When NaLi2PBr6 (R-3) is calculated with PBEsol+D3(BJ), the formation energy per atom is -1.36 eV atom⁻¹.
We ran SOGGA on In5GaAs2Sb4 (C2) (biaxially strained by +4.5% in the (001) plane, cell otherwise fixed) (remark: without LO-TO splitting) and found that its highest Γ-point phonon frequency is 191 cm^-1.
We ran HLE17 on ordered K2S0.5Se0.5 (R-3m) and found that its m_e* is 0.43 m_0.
When Na2HOCl (P2_1/m) is calculated with LDA, the m_e* is 0.39 m_0.
We ran HSE06 on RaSnF6 (R-3) (at 6 GPa) and found that its calculated electronic band gap is 7.81 eV.
We ran PBEsol on Ca2SrHf2O7 (I4/mmm) and found that its lowest zone-centre optic mode frequency (negative when imaginary) is -117.0 cm^-1, its mean electronic dielectric constant ε_∞ is 4.294, its polarization-averaged long-wavelength refractive index is 2.072 and its Δn (n_e − n_o) is 0.032.
When Sc2GaC (R3m) (same cell size and shape as Ti2GaC) is calculated with PBEsol, the basal-plane resistivity scaling figure of merit (ρ_0λ) is 10.85 10⁻¹⁶ Ω m² and the ρ_0λ along c is 17.61 10⁻¹⁶ Ω m².
When B3N2P (Imm2) is calculated with GFN1-xTB (tight binding), the m_e* is 0.65 m_0.
When TiBiS2 (P-6m2) (same cell size and shape as TiBiSe2) is calculated with AM05+SOC, the electronic DOS in a window of about ±0.2 eV centered on the Fermi energy is 0.500 states/eV per atom, the largest local spin magnetic moment μ_spin is 0.637 Bohr magnetons and the maximum absolute site-resolved orbital moment m_orb is 0.020 Bohr magnetons.
When Y4C2SbAs (P-6m2) is calculated with PBEsol, the bulk elastic modulus is 95 GPa.
When Lu2PdAg (P4/mmm) is calculated with PBEsol, the electronic DOS in a window of about ±0.2 eV centered on the Fermi energy is 0.642 states/eV per atom, the shear modulus (VRH average) is 36.93 GPa, the Hill Young's modulus E_H is 98.10 GPa, the stiffness matrix element C11 is 141.7 GPa, the stiffness matrix element C12 is 71.75 GPa and the stiffness matrix element C13 is 77.40 GPa.
We ran HSE06 on Pb3SnO6 (R-3) (at 6 GPa) and found that its unit-cell parameter a is 5.830 Å, its length of lattice vector c is 13.93 Å, its D_calc is 10.16 g/cm3, its average nearest-neighbor distance is 2.143 Å, its shortest Pb nearest-neighbour distance is 2.135 Å and its longest Pb–X distance (X = first-shell neighbor) is 2.686 Å.